Simulation summary

HfO2(-111) (monoclinic, hydroxylated, 2.3 terminal OH nm⁻² + 2.3 bridging OH nm⁻²), C atom (bonded to H and 2 C; one of 2 alike) of intact adsorbed pyrrole, 0.76 nm⁻² coverage by HSE06 ΔSCF on r2SCAN+rVV10 geometries (remark: not checked against measurements) → core-level C 1s binding-energy shift (relative to C bonded to H and 2 C in gaseous pyrrole) -0.53 eV
cubic diamond (C), C interstitial paired with the H interstitial (C_i–H_i), charge -1, atom: C with 3 C at 1.31 to 1.41 Å, bonded to the defect's own C by r2SCAN ΔSCF (remark: such values missed their lab check) → C 1s core-level shift relative to the perfect crystal -6.17 eV, initial-state component of the carbon 1s XPS chemical shift, referenced to the defect-free host -5.79 eV, screening contribution to the C 1s binding-energy shift with respect to the pristine crystal -0.38 eV
amorphous SiO2 with 4.1 OH per nm², C atom (bonded to 3 H and C; one of 3 alike) of intact adsorbed AlEt3, coverage 0.69 per nm² by r2SCAN ΔSCF on r2SCAN+rVV10 geometries (remark: not checked against measurements; one small patch, and a learned potential made the glass; the surface is metastable, as it has a lower form; at best metastable, as a reacted form is lower) → C 1s chemical shift ΔEb against C with 3 H and one C as neighbours in a free triethylaluminium (TEAl) molecule -0.73 eV, initial-state part of the C 1s shift (relative to C bonded to 3 H and C in gaseous AlEt3) -0.07 eV, final-state (screening) part of the C 1s shift (relative to C bonded to 3 H and C in gaseous AlEt3) -0.66 eV
bare TiN(100) surface, C atom (bonded to N and 2 C; 4.2 Å above the adsorbate-free surface's top heavy atom) of intact adsorbed benzotriazole, 0.86 nm⁻² coverage by PBEsol ΔSCF on r2SCAN+rVV10 geometries (remark: not checked against measurements; the hole is probably overscreened in this small cell; a charge-transfer final state, so the main line may lie higher) → core-level C 1s binding-energy shift (relative to C bonded to N and 2 C in gaseous benzotriazole, 1.36, 1.39 and 1.41 Å from its heavy neighbours, after adding the adsorbate-free surface's work function) -2.45 eV
pristine Cu(111), C atom (in CH3; bonded to 3 H, and to 3 Cu of the surface) of the adsorbed product of the step SiMe3* → SiMe2* + Me* (earlier: SiMe3(NMe2) dissociates at its bond to NMe2), 1.14 nm⁻² coverage by RPBE ΔSCF on r2SCAN+rVV10 geometries (remark: not checked against measurements; the product may have lower forms) → shift in carbon 1s binding energy, after adding the work function of the surface without adsorbate, from that of C bonded to 3 H and one Si in N,N-dimethyltrimethylsilylamine vapour -1.26 eV
pristine W(110), C atom (bonded to 3 H and N; one of 6 alike) of intact adsorbed HfCp(NMe2)3, 0.88 nm⁻² coverage by r2SCAN ΔSCF on r2SCAN+rVV10 geometries (remark: not checked against measurements) → shift in carbon 1s binding energy from that of carbon bonded to 3 H and N in cyclopentadienyltris(dimethylamido)hafnium vapour, on adding the work function of the surface without the adsorbate -0.27 eV, initial-state part of the C 1s shift (relative to C bonded to 3 H and N in gaseous HfCp(NMe2)3, after adding the adsorbate-free surface's work function) 2.26 eV, final-state (screening) part of the C 1s shift (relative to C bonded to 3 H and N in gaseous HfCp(NMe2)3, after adding the adsorbate-free surface's work function) -2.53 eV
0.5 ML O(3-fold hollow)/Mo(110)-(2×1), C atom (in CH3; bonded to 3 H, and to 3 Mo of the surface) of reacted GaMe3 (split into C2H6Ga (on O) and CH3 (on Mo)), 0.89 nm⁻² coverage by PBEsol ΔSCF on r2SCAN+rVV10 geometries (remark: not checked against measurements; other products may be lower) → C 1s binding energy shift with respect to C bound to 3 H and one Ga in gaseous trimethylgallium after addition of the adsorbate-free substrate's work function -0.61 eV
Ir(111) with a quarter monolayer of O adsorbed at fcc hollows in a (2×2) pattern, C atom (in C6H14NSi; bonded to H, N and 2 C; one of 2 alike) of reacted SiH3(NiPr2) (split into C6H14NSi (on Ir and O), 2 × H (on Ir) and OH (with O from the slab, with no bond to the surface)), 0.98 nm⁻² coverage by RPBE ΔSCF on r2SCAN+rVV10 geometries (remark: not checked against measurements; other products may be lower) → core-level C 1s binding-energy shift (relative to C bonded to H, N and 2 C in gaseous SiH3(NiPr2), after adding the adsorbate-free surface's work function) -1.14 eV
clean α-Al2O3(0001) slab, C atom (bonded to 3 H and Ga, and to Al of the surface) of intact adsorbed GaMe3, 0.73 nm⁻² coverage by r2SCAN ΔSCF on r2SCAN+rVV10 geometries (remark: not checked against measurements; at best metastable, as a reacted form is lower) → C 1s binding energy shift with respect to C bound to 3 H and one Ga in gaseous trimethylgallium 0.03 eV, initial-state part of the C 1s shift (relative to C bonded to 3 H and Ga in gaseous GaMe3) 0.99 eV, final-state (screening) part of the C 1s shift (relative to C bonded to 3 H and Ga in gaseous GaMe3) -0.96 eV
O-precovered Ru(0001) (0.25 ML, hcp sites, 2×2), C atom (bonded to 2 H and 2 C; one of 2 alike) of intact adsorbed 3-hexyne, 0.99 nm⁻² coverage by RPBE ΔSCF on r2SCAN+rVV10 geometries (remark: not checked against measurements) → core-level C 1s binding-energy shift (relative to C bonded to 2 H and 2 C in gaseous hexyne, after adding the adsorbate-free surface's work function) -1.51 eV
amorphous Si3N4 surface with 4.3 NH2 and 4.3 NH groups per nm², C atom (bonded to 3 H and C) of intact adsorbed butanal, 0.86 nm⁻² coverage by PBEsol ΔSCF on r2SCAN+rVV10 geometries (remark: not checked against measurements; one small patch, and a learned potential made the glass; the surface is metastable, as it has a lower form; at best metastable, as a reacted form is lower) → core-level C 1s binding-energy shift (relative to C bonded to 3 H and C in gaseous butanal) -1.15 eV
clean a-InGaZnO4 slab, C atom (in C6H18N3Si; bonded to 3 H and N; C-N 1.48 Å) of reacted SiH(NMe2)3 (split into C6H18N3Si (on O and Zn) and H (on Ga)), 0.86 nm⁻² coverage by PBEsol ΔSCF on r2SCAN+rVV10 geometries (remark: not checked against measurements; one small patch, and a learned potential made the glass; other products may be lower) → C 1s core-electron binding energy shift (ΔCEBE) from C attached to 3 H and one N in gaseous (Me2N)3SiH 0.62 eV
bare CoSi2(111) slab whose topmost trilayer is Si–Co–Si, C atom (bonded to O and Co; C-O 1.14 Å, C-Co 1.80 Å; one of 2 alike) of intact adsorbed Co(CO)3(NO), 0.91 nm⁻² coverage by PBEsol ΔSCF on r2SCAN+rVV10 geometries (remark: not checked against measurements; at best metastable, as a reacted form is lower) → C 1s core-electron binding energy shift (ΔCEBE) from the C with bonded neighbours O and Co in Co(CO)3(NO) vapour, once the pre-adsorption work function is added to the surface value -2.34 eV
bare NiAl(110), C atom (bonded to H, C and S, and to Al of the surface; one of 2 alike) of intact adsorbed thiophene, coverage 1.08 per nm² by r2SCAN ΔSCF on r2SCAN+rVV10 geometries (remark: not checked against measurements) → core-level C 1s binding-energy shift (relative to C bonded to H, C and S in gaseous thiophene, after adding the adsorbate-free surface's work function) -2.04 eV, initial-state part of the C 1s shift (relative to C bonded to H, C and S in gaseous thiophene, after adding the adsorbate-free surface's work function) 0.72 eV, final-state (screening) part of the C 1s shift (relative to C bonded to H, C and S in gaseous thiophene, after adding the adsorbate-free surface's work function) -2.76 eV
SiO2/4H-SiC(1-100) stack, C atom (bonded to 4 Si at 1.88 to 1.89 Å; 6.4 Å into the 4H-SiC from the interface) in a stack by PBEsol ΔSCF on HSE06 geometries (remark: atoms' shifts narrowly missed their lab check; one small model of the interface) → ΔEB(C 1s) referenced to the average line position inside the 4H-SiC layer -0.01 eV, initial-state C 1s core-level BE shift with the mean line inside the 4H-SiC taken as zero -0.01 eV, core-hole screening contribution to the C 1s shift with respect to the average line in the interior of the 4H-SiC 0.00 eV
clean β-Ga2O3(010) surface, C atom (in C5HF6O2; bonded to O and 2 C) of reacted hexafluoroacetylacetone (enol) (split into C5HF6O2 (on Ga and O) and H (on O)), 0.73 nm⁻² coverage by r2SCAN ΔSCF on r2SCAN+rVV10 geometries (remark: not checked against measurements; the surface is metastable, as it has a lower form; other products may be lower; less sure, as electrons probably drifted into a level that the hole pulls down) → ΔEB(C 1s) vs. C bonded to O and 2 C in Hhfac(g) (heavy-neighbor distances 1.31, 1.36 and 1.52 Å) -0.89 eV, final-state (screening) part of the C 1s shift (relative to C bonded to O and 2 C in gaseous Hhfac, 1.31, 1.36 and 1.52 Å from its heavy neighbours) -1.16 eV
bare C54-TiSi2(001), C atom (in C4H10Ga; bonded to 2 H, C and Ga, and to Ti of the surface) of reacted GaEt3 (split into C4H10Ga (on Si and Ti) and C2H5 (on Si and Ti)), coverage 0.64 per nm² by RPBE ΔSCF on r2SCAN+rVV10 geometries (remark: not checked against measurements; the thin slab distorts; the surface is metastable, as it has a lower form; other products may be lower) → core-level C 1s binding-energy shift (relative to C bonded to 2 H, C and Ga in gaseous GaEt3, after adding the adsorbate-free surface's work function) -1.20 eV
bare RuAl(110), C atom (bonded to 3 H and Si; one of 3 alike) of intact adsorbed SiMe3(OH), coverage 1.00 per nm² by r2SCAN ΔSCF on r2SCAN+rVV10 geometries (remark: not checked against measurements; the hole is probably overscreened in this small cell; a charge-transfer final state, so the main line may lie higher) → core-level C 1s binding-energy shift (relative to C bonded to 3 H and Si in gaseous SiMe3(OH), after adding the adsorbate-free surface's work function) 0.16 eV, final-state (screening) part of the C 1s shift (relative to C bonded to 3 H and Si in gaseous SiMe3(OH), after adding the adsorbate-free surface's work function) -1.09 eV
clean (010)-oriented NiSi surface (Pnma convention, b shorter than a and c), C atom (bonded to H and 2 C, and to Ni of the surface; one of 2 alike) of intact adsorbed benzene, 0.89 nm⁻² coverage by r2SCAN ΔSCF on r2SCAN+rVV10 geometries (remark: not checked against measurements; the thin slab distorts; the surface is metastable, as it has a lower form) → core-level C 1s binding-energy shift (relative to C bonded to H and 2 C in gaseous C6H6, after adding the adsorbate-free surface's work function) -1.12 eV, initial-state part of the C 1s shift (relative to C bonded to H and 2 C in gaseous C6H6, after adding the adsorbate-free surface's work function) 1.63 eV, final-state (screening) part of the C 1s shift (relative to C bonded to H and 2 C in gaseous C6H6, after adding the adsorbate-free surface's work function) -2.75 eV
bare cubic TaN(100), distorted, C atom (bonded to O and 2 C) of intact adsorbed hexafluoroacetylacetone (enol), coverage 0.65 per nm² by RPBE ΔSCF on r2SCAN+rVV10 geometries (remark: not checked against measurements; the thin slab distorts; the surface is metastable, as it has a lower form; the slab is probably too thin, so it may be 0.4 eV off) → core-level C 1s binding-energy shift (relative to C bonded to O and 2 C in gaseous Hhfac, 1.23, 1.43 and 1.54 Å from its heavy neighbours, after adding the adsorbate-free surface's work function) -4.56 eV
Si(100)-(2×1) with two H atoms per dimer, one at each end, C atom (in C10H14IrO4; bonded to O and 2 C; one of 4 alike) of the adsorbed product of the step Si-H* + Ir(acac)3 → Si-Ir(acac)2* + Hacac, 0.85 nm⁻² coverage by r2SCAN ΔSCF on r2SCAN+rVV10 geometries (remark: not checked against measurements; the product may have lower forms; less sure, as electrons probably drifted into a level that the hole pulls down) → core-level C 1s binding-energy shift (relative to C bonded to O and 2 C in gaseous Ir(acac)3) -0.19 eV, final-state (screening) part of the C 1s shift (relative to C bonded to O and 2 C in gaseous Ir(acac)3) -1.30 eV
4H-SiC (space group P63mc), interstitial C, 4H polytype, charge -2, on the C site with 4 Si at 1.89 Å, atom: C with 1 C at 1.47 Å and 4 Si at 1.70 to 2.24 Å, part of the defect by r2SCAN ΔSCF (remark: such values missed their lab check) → C 1s core-level shift with respect to the site-averaged pristine bulk value -2.61 eV, initial-state C 1s binding-energy shift with respect to the C site average in the pristine crystal -2.31 eV, final-state contribution to the C 1s core-level shift relative to the average over C sites in the perfect crystal -0.30 eV
clean rutile TiO2(110) surface, C atom (in C2H6N; bonded to 3 H and N; one of 2 alike) of the adsorbed product of the step SiMe3(NMe2) → SiMe3* + NMe2*, 0.87 nm⁻² coverage by HSE06 ΔSCF on r2SCAN+rVV10 geometries (remark: not checked against measurements; the product may have lower forms) → C 1s CLS (reference: C bonded to 3 H and 1 N in gaseous TMSDMA) -0.06 eV
bare GaN(10-10) surface, C atom (bonded to 3 H and C) of intact adsorbed EtOH, 1.01 nm⁻² coverage by HSE06 ΔSCF on r2SCAN+rVV10 geometries (remark: not checked against measurements; at best metastable, as a reacted form is lower) → core-level C 1s binding-energy shift (relative to C bonded to 3 H and C in gaseous EtOH) -0.69 eV